Calculated properties

r2SCAN+rVV10 gives a free-standing (101) film of 8 cation layers cut from tetragonal (P42/nmc) HfO2 (indexed on a 3.6 × 3.6 × 5.2 Å cell, with 4 × (O replaced by 2 F) on each face per 45 Å² cell) (remark: not checked against measurements; it may have no barrier to the lower form; only metastable) a change from the bulk in the spacing between cation layers 7 and 8 (counted from the face with the higher vacuum level) of 13.9 %.

r2SCAN+rVV10 gives a free-standing fluorite-type CeO₂ (Fm-3m) nanosheet with (110) faces and 8 cation layers (with 2 HCl taken up on each face per 42 Å² cell) (remark: not checked against measurements; sensitive to the arrangement of H) a change from the bulk in the spacing between cation layers 7 and 8 (counted from the face with the higher vacuum level) of -3.4 %.